Calculated properties

1. Na3LaH2O2 (space group Pmma): r2SCAN formation enthalpy -1.55 eV per atom
2. As24Ga16Sn3Zn5 (space group P2, No. 3): r2SCAN formation enthalpy -0.37 eV per atom
3. CuH4O4Rb (space group C2/m, No. 12): r²SCAN+rVV10 formation enthalpy -1.12 eV per atom
4. Cu15OTi4 (space group P-3, No. 147): r2SCAN formation enthalpy -0.24 eV per atom
5. BiAl(BO3)2 (space group R-3): HSE06 formation enthalpy -2.35 eV per atom
6. Cu2Ga9Ir4 (space group P31m, No. 157), no spin: r2SCAN formation enthalpy -0.39 eV per atom
7. O7Si2W (space group Pmma, No. 51): r2SCAN formation enthalpy -2.69 eV per atom
8. AsGa3InSb3 (space group P6_3mc, No. 186): HSE06 formation enthalpy -0.24 eV per atom
9. Mg15O19Zn4 (space group R-3, No. 148): HSE06 formation enthalpy -2.51 eV per atom
10. Br12Sc2Sn3 (space group P2_1/m, No. 11): r²SCAN+rVV10 formation enthalpy -1.32 eV per atom
11. AlPdTe2 (space group R-3m, No. 166): r²SCAN+rVV10 formation enthalpy -0.37 eV per atom
12. O2TaTi3 (space group P-6m2, No. 187): r2SCAN formation enthalpy -1.82 eV per atom
13. Ag11O36V12 (space group C2, No. 5): r2SCAN formation enthalpy -1.86 eV per atom
14. Cu4NaSn2Zn5 (space group P4/mbm, No. 127): r2SCAN formation enthalpy -0.06 eV per atom
15. Ni8O7 (space group R-3m, No. 166): r2SCAN formation enthalpy -1.01 eV per atom
16. H6Na2O6Pb (space group R-3, No. 148): r²SCAN+rVV10 formation enthalpy -1.27 eV per atom